DFT results

At the WC level, BiMg₈(100) [I4/mmm] (d_slab = 9.7 Å) (remark: doubtful: it includes the strain energy of another functional's geometry) shows a surface energy γ of 0.82 J m⁻².
According to HSE06 hybrid DFT, the (110) surface of CoPt2Pd2 [I4/mmm] (7.6 Å film) has a density of states within about 0.2 eV of the Fermi energy of 0.447 states/eV per atom, a spin polarization near the Fermi level of -26.35 % and a maximum local spin moment of 2.565 μ_B.